{"compound": "VTi5N4", "space_group": "Pmmm, No. 47", "method": "r²SCAN", "magnetic moment [μB/atom]": 0.0}
{"compound": "TiSi2O6", "space_group": "C2/c, No. 15", "method": "r2SCAN+rVV10", "enthalpy of formation [eV/atom]": -3.1}
{"compound": "KPt2Se3", "space_group": "R-3m", "method": "HSE", "calculated min. direct gap [eV]": 1.56, "calculated energy gap including spin-orbit interaction [eV]": 1.44}
{"compound": "SnMg2GeN4", "space_group": "Pc, No. 7", "method": "HSE", "calculated band-gap energy [eV]": 3.1}
{"compound": "Sc6O", "space_group": "R-3", "method": "r2SCAN+rVV10", "remark": "the magnetic order is undecided", "magnetic moment [μB/atom]": 0.5}
{"compound": "ZnCuAgSiTeS3(010)", "space_group": "P1, No. 1", "method": "r²SCAN", "surface energy γ [J m-2]": 0.4}
{"compound": "Sr3B2O6", "space_group": "R-3c, No. 167", "method": "r2SCAN+rVV10", "enthalpy of formation [eV/atom]": -3.1}
{"compound": "Zr3HfO(100)", "space_group": "Pm-3m, No. 221", "method": "r²SCAN", "r2SCAN-calculated fluorine adsorption energy ΔE_F [eV]": -2.787}
{"compound": "BiRbO2", "space_group": "C2/c, No. 15", "method": "r²SCAN", "elongation ratio of the Wulff shape": 1.43, "flatness of the crystal's equilibrium form": 1.54, "fractional area of the dominant set of symmetry-equivalent faces on the Wulff polyhedron [%]": 32, "weighted surface energy of the Wulff shape [J m-2]": 0.26, "formation energy of a 5 nm nanoparticle [eV/atom]": -1.415, "Wulff crystal sphericity": 0.858}
{"compound": "PtMg11Sr", "space_group": "C2/m, No. 12", "method": "r²SCAN", "ρ [g/cc]": 3.05, "signed distance to the hull of all other phases (positive above) [meV per atom]": 35, "E_coh [eV/atom]": 2.22, "N(E_F) [per eV per atom]": 0.54}
{"compound": "AlY5S4", "space_group": "I4/m, No. 87", "method": "r2SCAN+rVV10", "enthalpy of formation [eV/atom]": -1.9}
{"compound": "Mo4W4V(011)", "space_group": "Fmmm, No. 69", "method": "r²SCAN", "surface energy γ [J m-2]": 3.4}